Computed values

When the neutral Y vacancy in tetragonal YRh2GaSi in P4/nmm (supercell size: 30 atoms) is calculated with HISS, the mean density of states in a window of roughly ±0.4 eV centred on EF is 0.357 states/eV per atom.
When the neutral B vacancy in rhombohedral SrInB2O6 in R-3 (supercell size: 40 atoms) is calculated with DFT-r2SCAN, the average outward relaxation of the first-neighbor shell around the defect is -0.550 Å and the maximum host-atom displacement is 1.321 Å.